Calculated properties

Q: What does LDA give for VTi2Se4Te2 (space group C2/m) (remark: doubtful: it includes the strain energy of another functional's geometry)?
A: The formation energy is -0.82 eV per atom.

Task: estimate the BLYP result for Mg3Cu4Al (space group P4/mmm) (remark: doubtful: it includes the strain energy of another functional's geometry).
Answer: formation energy -0.18 eV per atom

Q: What does LDA give for Zn2PSe4 (space group I-42m) (remark: doubtful: it includes the strain energy of another functional's geometry)?
A: The formation energy is -0.19 eV per atom.

Task: estimate the TPSS result for Ge3Sn (space group P-3m1).
Answer: formation energy 0.05 eV per atom

Q: What does SOGGA give for Sr2SbBr (space group P4/mmm)?
A: The formation energy is -1.45 eV per atom.

Q: What does PET-OMat-S (machine-learned potential) give for LuNbSe4 (space group C2/c)?
A: The formation energy is -1.02 eV per atom.

Task: estimate the rSCAN result for CsLiSe (space group P4/nmm).
Answer: formation energy -1.35 eV per atom

Task: estimate the MS-PBEl result for Mg2Y3Sc (space group P4/mmm).
Answer: formation energy -0.05 eV per atom

Task: estimate the HSE06 result for Ge2S3Te (space group P3m1) (remark: doubtful: it includes the strain energy of another functional's geometry).
Answer: formation energy -0.08 eV per atom

Task: estimate the SevenNet-l3i5 (machine-learned potential) result for NaKSeO4 (space group I-4).
Answer: formation energy -1.37 eV per atom

Q: What does PET-OMAD-S (machine-learned potential) give for YSc3P4 (space group Pm-3m)?
A: The formation energy is -1.55 eV per atom.

Task: estimate the r²SCAN+D3(BJ)-ATM result for NaRhTe2 (space group R-3m).
Answer: formation energy -0.67 eV per atom

Task: estimate the PET-OMAD-S (machine-learned potential) result for In2ScAlAs4 (space group R3m).
Answer: formation energy -0.39 eV per atom

Task: estimate the PBEsol result for ZnHg2SeTe2 (space group P3m1).
Answer: formation energy -0.24 eV per atom

Q: What does PBEsol give for ScInSe2 (space group P63/mmc)?
A: The formation energy is -1.19 eV per atom.

Q: What does HSE06 give for BaAuCuZn (space group R3m) (remark: doubtful: it includes the strain energy of another functional's geometry)?
A: The formation energy is -0.36 eV per atom.

Q: What does SCAN give for SnSiC3 (space group R-3m) (remark: doubtful: it includes the strain energy of another functional's geometry)?
A: The formation energy is 0.84 eV per atom.

Task: estimate the PET-OMat-S+D3(BJ) (machine-learned potential) result for SnS2 (tin disulfide) (space group I-42d) (remark: doubtful: it relaxed to a cell whose proportions differ from the given one's by over 8%).
Answer: formation energy -0.44 eV per atom
As measured, SnS2 (berndtite, P-3m1) has a formation enthalpy of -36.7 kcal/mol.

Q: What does WC give for MgIrCu2 (space group P4/mmm)?
A: The formation energy is -0.11 eV per atom.

Task: estimate the PBEsol result for Li2Mg2SbAs (space group P4mm).
Answer: formation energy -0.54 eV per atom

Q: What does PET-OMat-S (machine-learned potential) give for Ag3Al2GaSe6 (space group P31m)?
A: The formation energy is -0.45 eV per atom.

Q: What does r²SCAN+rVV10 give for BaSr2FeO5 (space group Immm) (remark: doubtful: it includes the strain energy of another functional's geometry)?
A: The formation energy is -2.63 eV per atom.

Q: What does LDA give for TiMo3N4 (space group P-6m2)?
A: The formation energy is -1.13 eV per atom.

Q: What does r2SCAN give for beta-ruthenium tetraphosphide?
A: The formation energy is -0.53 eV per atom.

Q: What does r²SCAN+D3(BJ)-ATM+SOC give for CsAg2Br3 (space group Immm)?
A: The formation energy is -1.12 eV per atom.

Task: estimate the PBEsol result for YSc3C2S2 (space group P3m1).
Answer: formation energy -1.37 eV per atom

Task: estimate the HSE06 result for Ta5Mo (space group Cmmm) (remark: doubtful: it includes the strain energy of another functional's geometry).
Answer: formation energy -0.07 eV per atom

Q: What does SOGGA give for ScAgSn (space group Amm2)?
A: The formation energy is -0.52 eV per atom.

Q: What does PBEsol give for half-Heusler HfRhBi?
A: The formation energy is -0.66 eV per atom.

Q: What does r2SCAN give for K2SCl6 (space group Fm-3m)?
A: The formation energy is -1.17 eV per atom.

Task: estimate the HSE06 result for AgGa2S3I (space group Cm).
Answer: formation energy -0.67 eV per atom

Q: What does PET-OMAD-S (machine-learned potential) give for ordered Sc0.6In0.4N (space group I4/mmm)?
A: The formation energy is -1.14 eV per atom.